DFT results

- BaCaZr2O6 in Fm-3m: GGA-PBEsol min. optical phonon freq. at Γ (imag. as negative) -193.4 cm^-1
- NbZr3O8 in Pmm2: SevenNet-0 (machine-learned potential) min. optical phonon freq. at Γ (imag. as negative) 92.05 cm^-1
- Fe3Si in Pm-3m: r²SCAN min. optical phonon freq. at Γ (imag. as negative) 228.3 cm^-1
- GeBi2Te4 in R-3m, at 8 GPa: LDA min. optical phonon freq. at Γ (imag. as negative) 46.74 cm^-1